First-principles data

compound & case & theory & remark & result \\
\hline
SiO$_{2}$ (amorphous, surface OH: 4.1 nm⁻²) & band of the O-H stretch of hydrogen-bonded OH bonded to Si (the higher in wavenumber of 2 such; one mode per cell) at the reacting site after the step O-H* + O-Hf(C5H5)(NMe2)2* → (O)2Hf(C5H5)(NMe2)* + HNMe2 (earlier: HfCp(NMe2)3 binds at O-H and loses NMe2 as HNMe2), 1.5 nm² surface cell & r2SCAN+rVV10 & one small patch, and a learned potential made the glass; the product may have lower forms & average bond length for the stretching mode 0.983 Å; Cartesian force constant of the bonded pair projected onto the bond axis 38.7 eV/Å²; hydrogen-bonded H···O separation 1.66 Å \\
Cl-covered Si(001)-2×1 & band of the Ge-Cl stretch of Cl bonded to Ge (one mode per cell) at the reacting site before the step GeH4(g) + Cl* → GeH3* + HCl(g) (at a surface Ge atom next to Si), 2.4 nm² cell & r2SCAN+rVV10 & - & average bond length for the stretching mode 2.167 Å; Cartesian force constant of the bonded pair projected onto the bond axis 12.6 eV/Å² \\
fluorinated monoclinic HfO2(-111), with 18.3 F per nm² & band of the Hf-F stretch of F bonded to two Hf (mixed with the antisymmetric Hf-F stretch of F bonded to three Hf; skeletal bend at Hf bonded to five F and three O; 6 modes per cell), 1.3 nm² surface cell & r2SCAN+rVV10 & - & average bond length for the stretching mode 2.008 Å; Cartesian force constant of the bonded pair projected onto the bond axis 12.9 eV/Å² \\
β-Si$_{3}$N$_{4}$(0001) functionalized with NH$_{2}$ at 6.0/nm² and NH at 6.0/nm² & band of the Si-N stretch of NH2 bonded to Si (mixed with the motion of the slab's own bonds; 3 modes per cell) at the reacting site before the step N-H* + Hf(NEtMe)4 → N-Hf(NEtMe)3* + HNEtMe, 1.5 nm² surface cell & r2SCAN+rVV10 & - & average bond length for the stretching mode 1.728 Å; Cartesian force constant of the bonded pair projected onto the bond axis 20.2 eV/Å²; contribution of the assigned motion to the band 66 % \\